Calculated properties

Ti [P63/mmc], Ti migration by the vacancy mechanism, self-diffusion by optB86b-vdW on r2SCAN geometries -> diffusion activation energy at the equilibrium vacancy concentration 2.73 eV